Q: What does r2SCAN give for rhombohedral SrZnC2O6 (R-3, no. 148)?
A: The computed width of the largest electronic gap close to EF is 4.722 eV and the computed electronic gap between occupied and empty levels is 4.722 eV.

Task: estimate the r²SCAN+D3(BJ) result for the neutral V_{Mo} defect in monoclinic WMo2S6 (Cm, no. 8) (periodic cell with 36 atoms).
Answer: computed width of the largest electronic gap close to EF 0.509 eV and computed electronic gap between occupied and empty levels 0.070 eV

Task: estimate the HSE06 result for monoclinic Ga2O3.
Answer: computed width of the largest electronic gap close to EF 4.173 eV and computed electronic gap between occupied and empty levels 4.173 eV
In the lab, it shows a band gap of 4.9 eV (direct).

Task: estimate the r²SCAN+rVV10 result for the neutral Zn_{Al} defect (site 2 of 2) in monoclinic ZnAl4O7 (C2/c, no. 15) (periodic cell with 48 atoms).
Answer: computed width of the largest electronic gap close to EF 3.564 eV and computed electronic gap between occupied and empty levels 0.456 eV

Q: What does r²SCAN+rVV10 give for Pb substituting for Cu in CaScCuSe3 (Cmcm) (1 in 6)?
A: The computed width of the largest electronic gap close to EF is 0.999 eV and the computed electronic gap between occupied and empty levels is 0.000 eV.

Task: estimate the PBEsol result for monoclinic Ca4PAsBr2 (P2/m, no. 10).
Answer: computed width of the largest electronic gap close to EF 1.309 eV and computed electronic gap between occupied and empty levels 1.309 eV

Task: estimate the HSE06 result for the neutral Br_{Ag} defect (4-fold site) in tetragonal CsAgBr2Cl (I4/mmm, no. 139) (periodic cell with 30 atoms).
Answer: computed width of the largest electronic gap close to EF 2.266 eV, computed electronic gap between occupied and empty levels 0.000 eV and largest local magnetic moment (spin contribution) 0.184 μ_B

Q: What does HSEsol give for M-type GdTaO4 (C2/c)?
A: The computed width of the largest electronic gap close to EF is 5.548 eV, the computed electronic gap between occupied and empty levels is 5.548 eV and the largest local magnetic moment (spin contribution) is 6.935 μ_B.

Q: What does r2SCAN give for the Li_{Si} defect (site 1 of 2) in coesite (SiO2) (C2/c, no. 15) (site fraction 1/8)?
A: The computed width of the largest electronic gap close to EF is 4.450 eV and the computed electronic gap between occupied and empty levels is 0.760 eV.
In the lab, undoped SiO2 (phase not stated) shows a band gap of 9.0 eV (indirect).

Q: What does r2SCAN give for Al substituting for Hg in MgCdHgTe3 (Cm) (1 in 6)?
A: The computed width of the largest electronic gap close to EF is 1.153 eV and the computed electronic gap between occupied and empty levels is 0.000 eV.

Task: estimate the B3LYP result for the Mg_{Zn} defect (next to 4 Se) in trigonal HgZn3Se2Te2 (P3m1, no. 156) (site fraction 1/12).
Answer: computed width of the largest electronic gap close to EF 0.723 eV and computed electronic gap between occupied and empty levels 0.723 eV

Task: estimate the HSE06 result for the Se_{Cl} defect in tetragonal Sr2HFCl2 (P-4m2, no. 115) (site fraction 1/16).
Answer: computed width of the largest electronic gap close to EF 3.479 eV, computed electronic gap between occupied and empty levels 1.420 eV and M_tot per cell 1 μ_B